DFT results

Ga<sub>2</sub>AgPt<sub>2</sub> (P-3m1), on the lattice of Pt2ZnGa2; TM; D(E) averaged from about 0.2 eV below to about 0.2 eV above E<sub>F</sub>: 0.327 states/eV per atom
Ti2MoPt (Fm-3m); r²SCAN; D(E) averaged from about 0.2 eV below to about 0.2 eV above E<sub>F</sub>: 0.378 states/eV per atom; average electron speed at the Fermi level: 3.453 10⁵ m/s; VRH shear modulus G: 96.33 GPa; isotropic Young's modulus in the Voigt–Reuss–Hill (VRH) scheme: 250.4 GPa; elastic constant C<sub>11</sub>: 383.1 GPa; elastic constant C<sub>12</sub>: 121.2 GPa
MnIr2Al (Fm-3m), on the lattice of MnCo2Al; LDA; D(E) averaged from about 0.2 eV below to about 0.2 eV above E<sub>F</sub>: 0.555 states/eV per atom; average electron speed at the Fermi level: 2.668 10⁵ m/s; near-E<sub>F</sub> spin polarization: 80.20 %; highest spin moment of any atom: 2.921 μB
Mo<sub>2</sub>SiP (Pmn2<sub>1</sub>); r²SCAN; D(E) averaged from about 0.2 eV below to about 0.2 eV above E<sub>F</sub>: 0.542 states/eV per atom
CuPt<sub>2</sub>Y (P4/mmm); LDA; D(E) averaged from about 0.2 eV below to about 0.2 eV above E<sub>F</sub>: 0.158 states/eV per atom; average electron speed at the Fermi level: 6.731 10⁵ m/s
Fe<sub>2</sub>MnTi<sub>3</sub> (P4/mmm), at 4 GPa; LDA; D(E) averaged from about 0.2 eV below to about 0.2 eV above E<sub>F</sub>: 0.747 states/eV per atom; highest spin moment of any atom: 0.001 μB
Al<sub>2</sub>Pt<sub>2</sub>LaSc (P-3m1), at 8 GPa; vdW-DF3-opt1; D(E) averaged from about 0.2 eV below to about 0.2 eV above E<sub>F</sub>: 0.577 states/eV per atom
GaNi<sub>6</sub>Nb (P-6m2); HSE; D(E) averaged from about 0.2 eV below to about 0.2 eV above E<sub>F</sub>: 0.288 states/eV per atom
AlGaPd<sub>2</sub>Zn<sub>4</sub> (P-6m2); optB86b-vdW; D(E) averaged from about 0.2 eV below to about 0.2 eV above E<sub>F</sub>: 0.237 states/eV per atom
Zn<sub>3</sub>Ca<sub>2</sub> (P-3m1); mTASK; D(E) averaged from about 0.2 eV below to about 0.2 eV above E<sub>F</sub>: 0.490 states/eV per atom
NbSiP (P4/nmm), +4.5% shear strain between [001] and [110]; AM05; D(E) averaged from about 0.2 eV below to about 0.2 eV above E<sub>F</sub>: 0.177 states/eV per atom; ΔE vs. the undeformed cell: 4.635 meV per atom; σ<sub>shear</sub>: 3.073 GPa
ordered Nb<sub>0.25</sub>Ta<sub>0.75</sub> (P4<sub>2</sub>/mmc), on the lattice of NbW3; r²SCAN; D(E) averaged from about 0.2 eV below to about 0.2 eV above E<sub>F</sub>: 1.011 states/eV per atom
Al<sub>3</sub>Ga<sub>2</sub>IrSc<sub>3</sub> (P-62m); HSE12s+SOC; D(E) averaged from about 0.2 eV below to about 0.2 eV above E<sub>F</sub>: 0.274 states/eV per atom
NiAs-type NbS (P6<sub>3</sub>/mmc), -1.5% biaxial strain in the (10-10) plane; HISS; D(E) averaged from about 0.2 eV below to about 0.2 eV above E<sub>F</sub>: 0.469 states/eV per atom; average electron speed at the Fermi level: 7.594 10⁵ m/s; ΔE vs. the undeformed cell: 8.166 meV per atom; average of the two in-plane principal stresses (tension taken as positive): -5.865 GPa
RuCoNbSi<sub>2</sub> (I-4m2), on the lattice of NbCoNiSi2; HSE12 (remark: doubtful: the cells may be in different spin or electronic states, so their differences needn't come from the stated change); D(E) averaged from about 0.2 eV below to about 0.2 eV above E<sub>F</sub>: 0.338 states/eV per atom
AlAuRh<sub>2</sub> (P4/mmm); HSE; D(E) averaged from about 0.2 eV below to about 0.2 eV above E<sub>F</sub>: 0.727 states/eV per atom; average electron speed at the Fermi level: 3.847 10⁵ m/s; elastic constant C<sub>11</sub>: 337.4 GPa; elastic constant C<sub>12</sub>: 104.2 GPa; elastic constant C<sub>13</sub>: 196.1 GPa; elastic constant C<sub>33</sub>: 250.6 GPa
Ga2Te3 (R-3m), on the lattice of In2Te3; LDA; D(E) averaged from about 0.2 eV below to about 0.2 eV above E<sub>F</sub>: 0.585 states/eV per atom
In2B3AsBi4 (R3m); GGA-PBEsol; D(E) averaged from about 0.2 eV below to about 0.2 eV above E<sub>F</sub>: 0.380 states/eV per atom
Al<sub>3</sub>Ag<sub>4</sub> (Immm); HISS; D(E) averaged from about 0.2 eV below to about 0.2 eV above E<sub>F</sub>: 0.217 states/eV per atom
CuYAs (P6<sub>3</sub>/mmc); r2SCAN+rVV10; D(E) averaged from about 0.2 eV below to about 0.2 eV above E<sub>F</sub>: 0.484 states/eV per atom
CuTiHf (P4/nmm); vdW-DF-cx; D(E) averaged from about 0.2 eV below to about 0.2 eV above E<sub>F</sub>: 0.629 states/eV per atom
AlNi<sub>4</sub>Lu (F-43m); r2SCAN+rVV10; D(E) averaged from about 0.2 eV below to about 0.2 eV above E<sub>F</sub>: 0.731 states/eV per atom
AlPtRhMn (F-43m), on the lattice of MnCoPtAl; HSE; D(E) averaged from about 0.2 eV below to about 0.2 eV above E<sub>F</sub>: 0.209 states/eV per atom; near-E<sub>F</sub> spin polarization: 59.84 %; highest spin moment of any atom: 4.184 μB
Al<sub>2</sub>PtMo (P4/mmm), -3% biaxial strain in the (001) plane; rSCAN; D(E) averaged from about 0.2 eV below to about 0.2 eV above E<sub>F</sub>: 0.688 states/eV per atom; average electron speed at the Fermi level: 2.974 10⁵ m/s; ΔE vs. the undeformed cell: 8.346 meV per atom; average of the two in-plane principal stresses (tension taken as positive): -4.021 GPa
LuAgSn (P63mc); GGA-PBEsol; D(E) averaged from about 0.2 eV below to about 0.2 eV above E<sub>F</sub>: 0.169 states/eV per atom; polarization-averaged intraband plasma energy: 2.458 eV; intraband plasma frequency ω<sub>p</sub> (E ∥ ab): 2.768 eV; directionally averaged resistivity–mean free path product: 50.08 10⁻¹⁶ Ω m²; basal-plane ρλ: 40.52 10⁻¹⁶ Ω m²; ρλ along the c-axis: 94.79 10⁻¹⁶ Ω m²
Pt<sub>5</sub>Fe (Cmmm); AM05; D(E) averaged from about 0.2 eV below to about 0.2 eV above E<sub>F</sub>: 1.008 states/eV per atom; near-E<sub>F</sub> spin polarization: -18.74 %; highest spin moment of any atom: 3.186 μB
VNbN<sub>2</sub> (P3m1), on the lattice of NbAlN2; LDA; D(E) averaged from about 0.2 eV below to about 0.2 eV above E<sub>F</sub>: 0.664 states/eV per atom; average electron speed at the Fermi level: 2.725 10⁵ m/s
AuTa (Pmmn); r²SCAN; D(E) averaged from about 0.2 eV below to about 0.2 eV above E<sub>F</sub>: 0.443 states/eV per atom; average electron speed at the Fermi level: 4.704 10⁵ m/s; polarization-averaged intraband plasma energy: 4.349 eV; directionally averaged resistivity–mean free path product: 14.47 10⁻¹⁶ Ω m²
IrRuO<sub>4</sub> (Cmmm); GGA-PBEsol; D(E) averaged from about 0.2 eV below to about 0.2 eV above E<sub>F</sub>: 0.467 states/eV per atom; VRH shear modulus G: 104.1 GPa; isotropic Young's modulus in the Voigt–Reuss–Hill (VRH) scheme: 279.1 GPa; polarization-averaged intraband plasma energy: 3.478 eV; directionally averaged resistivity–mean free path product: 13.71 10⁻¹⁶ Ω m²; Poisson's ratio (Hill): 0.341
GaMg<sub>2</sub>Ag (R3m); optB88-vdW (remark: doubtful); D(E) averaged from about 0.2 eV below to about 0.2 eV above E<sub>F</sub>: 0.330 states/eV per atom
Zn<sub>2</sub>MgSb<sub>2</sub> (P-3m1); MS2; D(E) averaged from about 0.2 eV below to about 0.2 eV above E<sub>F</sub>: 0.175 states/eV per atom
Zn<sub>3</sub>CuTe<sub>4</sub> (P-43m), +1% biaxial strain in the (110) plane; r²SCAN; D(E) averaged from about 0.2 eV below to about 0.2 eV above E<sub>F</sub>: 0.508 states/eV per atom; ΔE vs. the undeformed cell: 1.312 meV per atom; average of the two in-plane principal stresses (tension taken as positive): 0.755 GPa